Calculations on HfSn<sub>2</sub>GeO<sub>8</sub> in #35 with HSEsol yield a theoretical band-gap energy of 3.6 eV.